Simulation summary

At the PBE level, a (1 1 0)-oriented surface of orthorhombic tridymite (silica) [No. 20] (4.4 Å thick film) shows an electron affinity of 2.90 eV. When SiO2 (phase not stated) is measured, the electron affinity is 0.9 eV.
According to PBEsol, HfNbO8TiV [No. 47] has a mass density of 6.226 g/cm3, an average nearest-neighbor distance of 1.974 Å, a cell parameter a of 3.036 Å, a b of 6.603 Å, a c-axis lattice parameter of 6.628 Å and an average bond length from Nb to its 6 closest atoms of 2.006 Å.